Compound, System, Method, Remark, "Energy change from the stoichiometric interface (relative to F2 at 0 K, uncorrected) [eV per F added]"
a shorted capacitor of polar (Pca21) HfO2 (111) between Ru(0001) electrodes, "6 cation planes thick, hcp Ru strained to fit the film, abrupt single-domain model, polarization counted from cubic fluorite, with 1/2 F added for each outermost cation at its top interface, polarized away from the top interface", RPBE on r2SCAN+rVV10 geometries, not checked against measurements; includes any change in the interface's reconstruction, -2.89